Calculations on SrPt5Al2 (space group Immm) with DFT (r2SCAN) yield a mean Bader basin volume V_Bader of Sr of 17.3 Å3, a mean Bader basin volume V_Bader of Pt of 22.7 Å3 and a mean Bader basin volume V_Bader of Al of 5.2 Å3. With r2SCAN+rVV10, we obtain for RaBiO2Br (space group No. 63) a mean Bader basin volume V_Bader of Ra of 28.6 Å3, a mean Bader basin volume V_Bader of Bi of 23.0 Å3, a mean Bader basin volume V_Bader of O of 15.3 Å3 and a mean Bader basin volume V_Bader of Br of 37.8 Å3. Calculations on K2TlInTe4 (space group I-42m) with r2SCAN+rVV10 yield a mean Bader basin volume V_Bader of K of 21.7 Å3, a mean Bader basin volume V_Bader of Tl of 26.9 Å3, a mean Bader basin volume V_Bader of In of 22.7 Å3 and a mean Bader basin volume V_Bader of Te of 45.0 Å3. Calculations on NaSiON (space group No. 29) with DFT (r2SCAN) yield a mean Bader basin volume V_Bader of Na of 8.4 Å3, a mean Bader basin volume V_Bader of Si of 3.1 Å3, a mean Bader basin volume V_Bader of O of 19.0 Å3 and a mean Bader basin volume V_Bader of N of 15.6 Å3. With r2SCAN+rVV10, we obtain for TlFeSe2 (space group C2/m) a mean Bader basin volume V_Bader of Tl of 30.0 Å3, a mean Bader basin volume V_Bader of Fe of 12.3 Å3 and a mean Bader basin volume V_Bader of Se of 30.7 Å3. Calculations on Li4MnPtO6 (space group No. 5) with r2SCAN+U yield a mean Bader basin volume V_Bader of Li of 2.9 Å3, a mean Bader basin volume V_Bader of Mn of 6.6 Å3, a mean Bader basin volume V_Bader of Pt of 12.2 Å3 and a mean Bader basin volume V_Bader of O of 12.4 Å3. Calculations on CsNaAgI3 (space group No. 11) with r2SCAN+rVV10 yield a mean Bader basin volume V_Bader of Cs of 39.3 Å3, a mean Bader basin volume V_Bader of Na of 10.3 Å3, a mean Bader basin volume V_Bader of Ag of 22.6 Å3 and a mean Bader basin volume V_Bader of I of 52.4 Å3. With DFT (r2SCAN), we obtain for BaCu3Sb2 (space group No. 12) a mean Bader basin volume V_Bader of Ba of 28.2 Å3, a mean Bader basin volume V_Bader of Cu of 14.7 Å3 and a mean Bader basin volume V_Bader of Sb of 31.1 Å3. Calculations on molybdenum oxytetrafluoride (space group No. 14) with r2SCAN+rVV10 yield a mean Bader basin volume V_Bader of Mo of 8.7 Å3, a mean Bader basin volume V_Bader of O of 16.9 Å3 and a mean Bader basin volume V_Bader of F of 14.4 Å3. Calculations on NiFe2(PO4)3 (space group No. 167) with r2SCAN+U yield a mean Bader basin volume V_Bader of Ni of 10.2 Å3, a mean Bader basin volume V_Bader of Fe of 7.3 Å3, a mean Bader basin volume V_Bader of P of 2.8 Å3 and a mean Bader basin volume V_Bader of O of 14.9 Å3. Calculations on C11H6ClO3P (space group No. 2) with r2SCAN+rVV10 yield a mean Bader basin volume V_Bader of C of 9.8 Å3, a mean Bader basin volume V_Bader of H of 6.1 Å3, a mean Bader basin volume V_Bader of P of 17.0 Å3, a mean Bader basin volume V_Bader of O of 15.6 Å3 and a mean Bader basin volume V_Bader of Cl of 31.7 Å3. With r2SCAN+rVV10, we obtain for AgCu3In4Te8 (space group No. 1) a mean Bader basin volume V_Bader of Ag of 25.0 Å3, a mean Bader basin volume V_Bader of Cu of 17.2 Å3, a mean Bader basin volume V_Bader of In of 24.6 Å3 and a mean Bader basin volume V_Bader of Te of 39.5 Å3. With DFT (r2SCAN), we obtain for Fe4InSb12 (space group Im-3) a mean Bader basin volume V_Bader of Fe of 13.6 Å3, a mean Bader basin volume V_Bader of In of 24.3 Å3 and a mean Bader basin volume V_Bader of Sb of 26.4 Å3. Calculations on BaYAuSe2S (space group No. 63) with r2SCAN+rVV10 yield a mean Bader basin volume V_Bader of Ba of 25.9 Å3, a mean Bader basin volume V_Bader of Y of 14.8 Å3, a mean Bader basin volume V_Bader of Au of 22.9 Å3, a mean Bader basin volume V_Bader of Se of 31.7 Å3 and a mean Bader basin volume V_Bader of S of 24.9 Å3. With r2SCAN+rVV10, we obtain for C13H17ClN4O3 (space group No. 2) a mean Bader basin volume V_Bader of C of 8.7 Å3, a mean Bader basin volume V_Bader of H of 5.5 Å3, a mean Bader basin volume V_Bader of O of 15.9 Å3, a mean Bader basin volume V_Bader of N of 10.7 Å3 and a mean Bader basin volume V_Bader of Cl of 34.1 Å3. With DFT (r2SCAN), we obtain for SrPt3O4 (space group No. 223) a mean Bader basin volume V_Bader of Sr of 13.8 Å3, a mean Bader basin volume V_Bader of Pt of 16.3 Å3 and a mean Bader basin volume V_Bader of O of 9.6 Å3. With r2SCAN+rVV10, we obtain for C9H12O8Zn (space group P-1) a mean Bader basin volume V_Bader of Zn of 9.9 Å3, a mean Bader basin volume V_Bader of H of 4.1 Å3, a mean Bader basin volume V_Bader of C of 8.6 Å3 and a mean Bader basin volume V_Bader of O of 16.3 Å3. With DFT (r2SCAN), we obtain for LiPaPd2As2 (space group No. 164) a mean Bader basin volume V_Bader of Li of 3.2 Å3, a mean Bader basin volume V_Bader of Pa of 20.6 Å3, a mean Bader basin volume V_Bader of Pd of 19.5 Å3 and a mean Bader basin volume V_Bader of As of 20.4 Å3. Calculations on MnScInBr6 (space group No. 149) with r2SCAN+U+rVV10 yield a mean Bader basin volume V_Bader of Mn of 12.3 Å3, a mean Bader basin volume V_Bader of Sc of 10.4 Å3, a mean Bader basin volume V_Bader of In of 30.7 Å3 and a mean Bader basin volume V_Bader of Br of 38.1 Å3. Calculations on Ba4PbTi3O12 (space group No. 229) with DFT (r2SCAN) yield a mean Bader basin volume V_Bader of Ba of 21.0 Å3, a mean Bader basin volume V_Bader of Pb of 12.4 Å3, a mean Bader basin volume V_Bader of Ti of 7.0 Å3 and a mean Bader basin volume V_Bader of O of 12.6 Å3. With DFT (r2SCAN), we obtain for LaRhAl5 (space group No. 123) a mean Bader basin volume V_Bader of La of 21.6 Å3, a mean Bader basin volume V_Bader of Rh of 37.0 Å3 and a mean Bader basin volume V_Bader of Al of 15.3 Å3. Calculations on CaMgPd2 (space group P4/mmm) with DFT (r2SCAN) yield a mean Bader basin volume V_Bader of Ca of 12.1 Å3, a mean Bader basin volume V_Bader of Mg of 6.4 Å3 and a mean Bader basin volume V_Bader of Pd of 27.6 Å3. With DFT (r2SCAN), we obtain for Fe15Ir (space group No. 221) a mean Bader basin volume V_Bader of Fe of 11.5 Å3 and a mean Bader basin volume V_Bader of Ir of 18.4 Å3. Calculations on WIr8 (space group No. 139) with DFT (r2SCAN) yield a mean Bader basin volume V_Bader of W of 11.4 Å3 and a mean Bader basin volume V_Bader of Ir of 14.7 Å3.